Simulation summary

Q: What does RPBE//r²SCAN+rVV10 give for the reaction PH3(g) → PH2* + H* (dissociative adsorption) at two bonded surface atoms (bare Si and bare Si) on Si(110) surface with its remaining dangling bonds terminated by H (1.25 nm² simulation cell) (remark: r2SCAN+rVV10 missed its lab check on barriers)?
A: The Ea (relative to the adsorbed state) is 0.55 eV, the TS energy vs. separated reactants is 0.08 eV and the reverse barrier is 1.82 eV.

Q: What does RPBE//r²SCAN+rVV10 give for the reaction O-SiH3* + H2O2 → O-SiH2(OH)* + H2O (oxidant's insertion; following O-H* + SiH3(NiPr2) → O-SiH3* + HNiPr2; the grafted Si is bonded to one O of the surface) on SiO2(101) surface (α-cristobalite) bearing 4.9 OH/nm² as single silanols (1.63 nm² simulation cell) (remark: not checked against measurements)?
A: The activation barrier relative to an intermediate is 1.73 eV, the TS energy vs. separated reactants is 0.47 eV and the activation energy of the reverse reaction starting from an intermediate is 5.28 eV.